Simulation summary

B3LYP-D4/C-PCM with no outer waters run on aqueous [Ni(C2H4NO2)3]⁻, octahedral, triplet, ligand bound by 3 amine N and 3 carboxyl O; ligand, in any protonation state: glycinate finished: maximum harmonic frequency ω_max = 3567 cm^-1